We ran DFT-LDA on BrCsF$_{2}$Sn(010) (#8) (10.7 Å slab) and found that its CBM depth below vacuum is 2.79 eV.
We ran HISS+SOC on CsHO$_{7}$S$_{2}$(001) (#2) (8.6 Å slab) and found that its CBM depth below vacuum is 1.09 eV.
We ran HSE06 hybrid DFT on CScSeY(11$\bar{2}$0) (#160) (3.6 Å slab) and found that its CBM depth below vacuum is 2.18 eV.
We ran r2SCAN meta-GGA on the (001) surface of scheelite-type CsTcO4 (I41/a) (13.9 Å film) and found that its CBM depth below vacuum is 3.65 eV.